Computed values

With PBE0-D3(BJ)/SMD//B3LYP-D4, we obtain for the aqueous cleavage of the B-O bond of B(OH)2-OPO(OH)2 (a cluster model of borophosphosilicate glass) by H3PO4 (3 further explicit waters, etchant at 1 mol/L, associative path) (remark: this method missed its lab check; the change with temperature is unreliable; a lower path may exist) a base-10 logarithm of the per-bond Eyring rate in s⁻¹ at 80 °C and an etchant concentration of 1 mol L⁻¹ of 9.2 and a base-10 logarithm of the per-bond Eyring rate in s⁻¹ at 160 °C and an etchant concentration of 1 mol L⁻¹ of 8.2. Calculations on an O atom (bonded to 3 In and 1 Ga at 2.00 to 2.19 Å) in amorphous In-Ga oxide (In:Ga = 1:1) (defect-free, quenched sample 5) with r²SCAN with semicore states (remark: such values missed their lab check; a learned potential made the glass) yield a ¹⁷O NMR quadrupolar coupling parameter C_Q of 2.20 MHz. Calculations on a single W adatom on Cu(100) with Ga in a quarter of its top layer with transition-state theory on r²SCAN+rVV10 (remark: not checked against measurements; the adatom is metastable, as it's lower once it enters or rearranges the surface; functionals disagree on its spin; the added element's arrangement is assumed; the prefactor is assumed, and may be tenfold off) yield an atomic exchange rate per path, adatom with surface atom, at 25 °C of 1.9e+06 s⁻¹, an atomic exchange rate per path, adatom with surface atom, at 100 °C of 3.2e+07 s⁻¹, an atomic exchange rate per path, adatom with surface atom, at 250 °C of 7.9e+08 s⁻¹ and an atomic exchange rate per path, adatom with surface atom, at 400 °C of 4.7e+09 s⁻¹. Calculations on the reaction H2O* → OH* + H* on Ru(0001) precovered with 1.3 dmpd per nm² (1.59 nm² cell, dmpd: 2,4-dimethylpentadienyl) with harmonic transition-state theory on rev-vdW-DF2 (remark: this method missed its lab check on clean surfaces' barriers; any barrier to entering the layer is left out) yield a log10(reaction probability per collision from the gas) at 300 °C, site blocking by the layer ignored of -2.6. With LC-ωPBE-D3(BJ)/SMD//B3LYP-D4 with no outer waters, we obtain for the aqueous conversion of [Hf(C2H3NO2)(OH)4]²⁻ (distorted octahedral, singlet, ligand bound by 1 O on N and 1 carbonyl O) to [Hf(C2H4NO2)(OH)5]²⁻ (octahedral, singlet, ligand bound by 1 O on N, protonated at amide N) (balanced by liquid water; ligand, in any protonation state: acetohydroxamate) (remark: not checked against measurements) a ΔG° at 25 °C of 8.4 kJ mol⁻¹. With collision theory for hard spheres 5 Å across, we obtain for the gas-phase ligand exchange Hf(N(CH3)2)4 + AlI3 → Hf(N(CH3)2)3I + Al(N(CH3)2)I2 (remark: not checked against measurements; no saddle was found, and the real rate may be far lower; the pair may be trapped as a complex) an upper limit to log₁₀ k at 100 °C (high-pressure limit, k in cm³ molecule⁻¹ s⁻¹) of -9.8, an upper limit to log₁₀ k at 200 °C (high-pressure limit, k in cm³ molecule⁻¹ s⁻¹) of -9.7, an upper limit to log₁₀ k at 300 °C (high-pressure limit, k in cm³ molecule⁻¹ s⁻¹) of -9.7 and an upper limit to log₁₀ k at 400 °C (high-pressure limit, k in cm³ molecule⁻¹ s⁻¹) of -9.7. With HISS, we obtain for the phosphorus-vacancy pair (P_Si–Vac_Si) in α-quartz SiO₂ (net spin 2 μB at charge +1 and 1 μB at charge 0) (remark: this method missed its lab check) a (+/0) defect level above the top of the valence band of 3.10 eV and a (+/0) defect level below the bottom of the conduction band of 5.87 eV. With ωB97X-D3(BJ) (ωB97X-V for some structures), we obtain for RuCl₂(CO)₃ + CH₃OH → Ru(CH₃O)Cl(CO)₃ + HCl (gas-phase protonolysis) a ΔS‡(298 K, 1 bar) relative to separated reactants on the singlet surface of -166.9 J/(mol K) and a ZPE correction to the singlet barrier height measured from the isolated reactants of -6.3 kJ mol⁻¹. Calculations on a bilayer of H-WSeTe (Te-W-Se from the bottom) on H-WSeTe (Se-W-Te from the bottom) in AbA BaB stacking (sites lettered from the bottom, anions in capitals) with r²SCAN+rVV10 (remark: not checked against measurements) yield an interlayer spacing d (between the facing atomic planes) of 3.588 Å, an ω_shear (rigid layers) of 15.7 cm^-1 and a rigid-layer LBM frequency of 23.3 cm^-1. With optB88-vdW//rev-vdW-DF2, we obtain for the reaction CC(O)CHC(O)O* → OC(O)CHCO* + C* on Rh(100) (remark: the same calculation in rev-vdW-DF2 missed its lab check) an energy barrier for the surface reaction from the adsorbed initial state of 0.95 eV. Calculations on acid hydrolysis of the In–N bond in the InN cluster model In(NH₂)₂(NH₃)-NHIn(NH₂)₂(NH₃) by aqueous H₃O⁺ (3 further explicit waters, etchant at 1 mol/L, hydrolysis) with ωB97M-V/SMD//B3LYP-D4 (remark: this method missed its lab check; the metal has fewer neighbors than in many solids, so may react far more easily than its film; the metal may hold too few waters; ωB97M-V's barriers on metals are below measured ones; forms with a further bridge, which can be much lower, were left out) yield a gas-phase electronic contribution to the activation free energy at 25 °C of 54.9 kJ mol⁻¹, a ΔΔG‡_solv (continuum model, 25 °C) of 20.4 kJ mol⁻¹, a ZPE contribution to ΔG‡ at 25 °C of -2.1 kJ mol⁻¹, a thermal correction to ΔH‡ at 25 °C (ZPE not included) of -3.3 kJ mol⁻¹ and an entropic barrier −TΔS‡ at 25 °C of 7.9 kJ mol⁻¹. With r²SCAN, we obtain for a Ga atom (bonded to 4 O; 3.05 Å from the defect) at an O vacancy (charge +2; the missing O was bonded to 3 Ga; nearest metals Ga at 2.1 Å, Ga at 2.1 Å, Ga at 2.2 Å, Ga at 3.1 Å and Ga at 3.1 Å) in amorphous Ga₂O₃ (remark: such values missed their lab check; a learned potential made the glass) a ⁷¹Ga quadrupolar coupling constant C_Q of -23.1 MHz and an EFG asymmetry parameter η of 0.59. With HSE06, we obtain for the magnesium-magnesium pair (Mg_Al–Mg_Al) in alpha-Al₂O₃ (space group R3̄c, No. 167) (charge 0, spin 1, about Ci symmetry, nucleus: O with 4 Al at 1.87 to 2.04 Å, 2.51 Å from the atom with the most spin, mean of 2 alike) (remark: the sign means little, as η is near 1) a ¹⁷O quadrupolar coupling constant CQ of -0.94 MHz and an EFG asymmetry parameter η of 0.91. Calculations on a free-standing (111) slab of polar orthorhombic (Pca21) HfO₂ with 6 cation layers (polar axis c, 1×2 cell, with 2 × (OH⁻ added on the positive face and H⁺ added on the negative face), doped with 2 La for Hf and 1 O vacancy per 90 Å² cell, dopants in the outermost cation layer at the polarization's positive face) with r²SCAN+rVV10 (remark: not checked against measurements; sensitive to the arrangement of H; the k-mesh can miss a band edge) yield a surface ionization energy at the positive end of the polarization of 6.41 eV, an IE of the P⁻ face of 6.30 eV, an electron affinity (positive polarization face) of 1.68 eV, an electron affinity χ of the negatively poled surface of 1.57 eV and a computed energy gap (counting any surface states) of 4.7 eV. With HISS, we obtain for Bi on Hf's site in HfSiO4 (space group I41/amd) (net spin 1 μB at charge 0 and 0 μB at charge -1) (remark: such values missed their lab check) a structural relaxation energy of the q = 0 state from the atomic positions of the q = -1 state of 1.01 eV, a mean number of phonons emitted (Huang–Rhys factor) on relaxing in charge state 0 from the charge -1 geometry of 17, an effective mode energy in charge state 0, one-dimensional 0/-1 configuration coordinate of 51 meV, a structural relaxation energy of the q = -1 state from the atomic positions of the q = 0 state of 1.11 eV, a mean number of phonons emitted (Huang–Rhys factor) on relaxing in charge state -1 from the charge 0 geometry of 19 and an effective mode energy in charge state -1, one-dimensional 0/-1 configuration coordinate of 52 meV. With HSE06, we obtain for In on Li's site in ferroelectric LiNbO3 (space group R3c) (remark: the host's gap is unsure) a (2+/+) defect level below the bottom of the conduction band of 0.60 eV. Calculations on a C atom (in C5MoO5; bonded to O and Mo; one of 2 alike) of the adsorbed product of the step Mo(CO)6 → Mo(CO)5* + CO* on bare Ta(110) (coverage 0.81 per nm²) with r²SCAN ΔSCF on r²SCAN+rVV10 geometries (remark: not checked against measurements; the product may have lower forms) yield a C 1s core-level shift (work function of the adsorbate-free surface added) with respect to C bound to O and Mo in gaseous molybdenum hexacarbonyl of -2.73 eV, an initial-state part of the C 1s shift (relative to C bonded to O and Mo in gaseous hexacarbonylmolybdenum, after adding the adsorbate-free surface's work function) of -0.20 eV and a final-state (screening) part of the C 1s shift (relative to C bonded to O and Mo in gaseous hexacarbonylmolybdenum, after adding the adsorbate-free surface's work function) of -2.53 eV. Calculations on a Zn atom (neighbours O at 1.94, 2.03 and 2.04 Å; H at 1.69 Å; nearest metal Zn at 2.67 Å; 1.69 Å from the defect) at an O vacancy holding one H (charge +1; as H on metal; the missing O was bonded to 1 In and 3 Zn; nearest metals Zn at 1.8 Å, Zn at 1.8 Å, Zn at 2.0 Å, In at 2.4 Å and Ga at 3.6 Å) in amorphous InGaZnO_x (In/Ga/Zn molar ratio 1/1/4) with LAK ΔSCF on r²SCAN geometries (remark: not checked against measurements; a learned potential made the glass; without the cell's charged background, about 0.2 eV higher per unit of positive charge) yield a zinc 2p core-level binding energy minus its mean value in the film without defects of 0.95 eV. Calculations on a free-standing (011) slab of polar orthorhombic (Pca21) Hf₀.₅Zr₀.₅O₂ with 16 cation layers (polar axis c, Hf and Zr in alternate planes, bare) with PBEsol on r²SCAN+rVV10 geometries (remark: not checked against measurements) yield a total energy of the corresponding bulk phase relative to the bulk m-phase (P21/c) of 55.2 meV per cation. With ωB97M-V//ωB97X-D3(BJ), we obtain for the gas-phase oxidative addition RhCl(PF3) + HF → RhHClF(PF3) (remark: this method missed its lab check on activation energies) a H(TS) − H(separated reactants) at 298 K on the triplet (S = 1) surface of 138.9 kJ mol⁻¹. With r²SCAN with HSE06 band edges, we obtain for bromine at the oxygen position (Br_O) in tausonite (TiSrO₃) (remark: a further charge may be stable; this method missed its lab check) a most positive stable charge of 1 e and a lower limit of the stable charge states of 0.00 e. With r²SCAN molecular dynamics, we obtain for the recoil ejection of S from the surface of initially adsorbate-free Mo(100) slab with S added at an areal density of 1.3 nm⁻² (kick along the outward normal to the S atom, which has 5 S-Mo bonds to the surface and is outermost, 0.79 nm² cell at 0 K, one trajectory after a recoil of 7.391 eV) a height of the S atom above its initial position at 8.2 fs of 0.53 Å, a height of the S atom above its initial position at 17.5 fs of 1.07 Å, a height of the S atom above its initial position at 26.94 fs of 1.51 Å, a height of the S atom above its initial position at 41.97 fs of 2.03 Å, a height of the S atom above its initial position at 62.26 fs of 2.56 Å and a height of the S atom above its initial position at 87.19 fs of 3.07 Å. With rev-vdW-DF2, we obtain for Mg in place of one Si atom 0.6 Å below the Si-terminated hexagonal MoSi2(10-11) surface (remark: this method missed its lab check on pure metals) a substitution energy E_sub (Mg on the Si site, elemental solid reference states) of -0.03 eV and a seg. energy (ref. like site at depth 4.5 Å, negative favors this site) of -1.29 eV. With r²SCAN, we obtain for interstitial Ni in a-SiOₓ with stoichiometry parameter x = 1.5 (charge -1, mean over cells' lowest sites) (remark: this method missed its lab check; the glass is a bond-switching model) a shortest Ni–X distance (X = any atom) of 2.08 Å. Calculations on a Cl atom (bonded to 3 W of the surface; one of 3 alike) of reacted NbCl5 (split into Cl2Nb (on W) and 3 × Cl (on W)) on bare (110)-oriented tungsten surface (coverage 0.88 per nm²) with r²SCAN+rVV10 (remark: other products may be lower) yield a shortest Cl(adsorbate)–W(surface) bond length of 2.47 Å, a max. Cl-W bond length (adsorbate-substrate) of 2.70 Å and a vertical position with respect to the top non-H surface atom prior to adsorption of 1.9 Å. With HSE06, we obtain for interstitial oxygen near the interface between amorphous HfO₂ and the underlying amorphous In₂O₃ (2.4 Å into the amorphous HfO2 from interface 1, bonded to 1 Hf + 2 O at charge +2, bonded to 2 Hf + 2 In at charge -2) (remark: one site in one model; the glass itself may hold the carrier; the defect moves or rebonds away from this site; this method missed its lab check) a vertical CTL (+1 → 0) referenced to the VBM of a-In₂O₃ of 2.29 eV, an E_relax after vertical transition (+1 → 0) of 1.52 eV and a ΔQ = (Σ mi ΔR_i²)^½ between charge states +1 and 0 of 4.6 amu^½ Å. With HSE06, we obtain for C_i near the SiO₂/4H-SiC(0001) and (000-1) interfaces (structure model 3) (0.6 Å into the amorphous SiO2 from interface 2, the C face, (000-1), of 4H-SiC against SiO2, bonded to 1 C + 1 O at charge +2, bonded to 1 C + 1 H + 1 O + 1 Si at charge -2, Fermi level at the VBM of 4H-SiC, against graphite) (remark: one site in one model; includes a wider rearrangement of the stack; not checked against measurements) a ΔEf, charge state +2 of 0.57 eV, a ΔEf, charge state +1 of 1.55 eV and a ΔEf, charge state 0 of 1.87 eV. Calculations on an O atom (bonded to 4 In; 3.68 Å from the defect) at interstitial H (charge +1; as a hydroxyl; nearest metals Zn at 2.3 Å, Zn at 2.4 Å, In at 2.7 Å, Zn at 2.9 Å and In at 2.9 Å) in a-In-Zn-O (cation ratio In:Zn = 2:1) with HSE06 on r²SCAN geometries (remark: such values missed their lab check; a learned potential made the glass) yield a ¹⁷O NMR quadrupolar coupling parameter C_Q of 2.78 MHz. Calculations on Y on Ga's site in GaAl3P4 (space group P-43m) (an ordered alloy, with the pure elements as reservoirs) with r²SCAN with HSE06 band edges (remark: not converged with the cell's size; not checked against measurements) yield a defect formation energy at mid-gap of -0.48 eV and a favoured charge state with the Fermi energy at the middle of the band gap of 0.00 e. With LAK with a full core hole on r²SCAN geometries, we obtain for an O atom (neighbours Zn at 2.04 Å (which has 5 O), Zn at 2.04 Å (5 O), In at 2.11 Å (5 O), In at 2.13 Å (6 O)) in amorphous InGaZnO_x (In/Ga/Zn molar ratio 2/1/2) (defect-free, quenched sample 5, 1 eV broadening, energy scale calibrated to ZnO's measured peak) (remark: such values missed their lab check; a learned potential made the glass) an onset energy of the oxygen K-edge NEXAFS spectrum at the 0.25 Mb level of 531.77 eV, an absorption-weighted mean photon energy ⟨E⟩ at the O K edge from 528 to 548 eV of 538.36 eV, an O K-edge XAS peak position (1st of 4 peaks) of 533.3 eV, a position of the 2nd of 4 oxygen K-edge absorption peaks of 535.6 eV, an O K-edge XAS peak energy E_peak (3rd of 4) of 540.3 eV and an O K-edge XANES peak energy (peak 4 of 4) of 543.2 eV. With binary-encounter-Bethe (BEB) theory on Hartree-Fock orbitals with an ωB97M-V threshold, we obtain for gaseous ZnEt(NHMe) (name: ethyl(methylamido)zinc) (remark: this method missed its lab check) a maximum total electron-impact ionization cross section of 14.0 Å². Calculations on HF-induced Si–O bond scission in Si(CH₃)F₂–OSiH₃ (low-k OSG cluster model) in water (3 further explicit waters, etchant at 1 mol/L, associative path) with DLPNO-CCSD(T)/CBS//B3LYP-D4 plus ωB97M-V/SMD solvation (remark: this method missed its lab check) yield a free energy of activation ΔG_act (25 °C, max. rise from reactants or any prior minimum) of 63.7 kJ mol⁻¹ and a base-10 logarithm of the per-bond Eyring rate in s⁻¹ at 25 °C and an etchant concentration of 1 mol L⁻¹ of 1.6.